DFT results

1. Ni2AsBr (No. 187), pressure: 15 GPa: GGA-PBEsol lattice parameter a 3.506 angstrom, cell parameter along the c axis 5.223 angstrom, density ρ 8.129 g/cm^3, nearest-neighbor distance averaged over all atoms 2.381 angstrom, minimum first-shell coordination distance d_min of Ni 2.351 angstrom, maximum distance from Ni to its first-shell neighbors 2.470 angstrom
2. Ge3Si3N8 (C2), -1.5% biaxial strain in the (001) plane: GGA-PBEsol lattice parameter a 9.225 angstrom, cell length b 6.538 angstrom, cell parameter along the c axis 6.554 angstrom, density ρ 4.816 g/cm^3, nearest-neighbor distance averaged over all atoms 1.752 angstrom, minimum first-shell coordination distance d_min of Si 1.723 angstrom